DFT results

a-Al2O3 (7.2 OH/nm²), Mo(CO)6 adsorbed on a full inhibitor layer of 2,2,6,6-tetramethyl-3,5-heptanedione (enol) (bound by Hthd + OH* → C11H19O2* + H2O; 1.8 per nm²), less one molecule per cell,, 1.11 nm² supercell | transition-state theory on r2SCAN+rVV10 (remark: not checked against measurements; one patch of a glass that a learned potential made; the slab has a lower form; with estimated vibrations) | Arrhenius parameter Ea of molecular desorption at 250 °C 0.64 eV | log10 of the desorption prefactor of the molecularly adsorbed species in s⁻¹ at 250 °C 16.4 | log10(k_des/s⁻¹) for molecular desorption at 150 °C 8.8 | log10(k_des/s⁻¹) for molecular desorption at 250 °C 10.3 | log10(k_des/s⁻¹) for molecular desorption at 350 °C 11.3
amorphous HfO2 with 6.7 OH per nm², (cyclopentadienyl)tris(dimethylamido)hafnium adsorbed on a full inhibitor layer of 3-hexyne (bound by hexyne + H* → C6H11*; 2.5 per nm²), less one molecule per cell,, 1.19 nm² cell | transition-state theory on ωB97M-V//r2SCAN+rVV10 (remark: not checked against measurements; one patch of a glass that a learned potential made; with estimated vibrations) | Arrhenius parameter Ea of molecular desorption at 250 °C 1.12 eV | log10(k_des/s⁻¹) for molecular desorption at 150 °C 5.8 | log10(k_des/s⁻¹) for molecular desorption at 250 °C 8.3 | log10(k_des/s⁻¹) for molecular desorption at 350 °C 10.1